Formula; System; Functional; Remark; Log10 of the prefactor in s⁻¹ (including the zero-point term, 25 °C); Log10 of the prefactor in s⁻¹ (including the zero-point term, 400 °C); Log10 of the prefactor in s⁻¹ (including the zero-point term, 900 °C)
ZnSnO₃ in non-crystalline form; reaction Zn-O + H2 → Zn-H + H-O of one molecule with one Zn-O bond, single representative site, bond length 2.07 Å, nearest neighbors 4 O for the attacked Zn and 3 Zn and 1 Sn for the leaving O, whose other bonds lie at 80°, 109° and 125° to the breaking bond; transition-state theory on r²SCAN+rVV10; "not checked against measurements; a learned potential made the glass; other bonds change too; reducing the cations instead may be far more favourable; includes the molecule's move from another atom, where it may react more easily; a higher saddle may lie on the way; no tunnelling or back reaction"; 13.7; 13.4; 13.2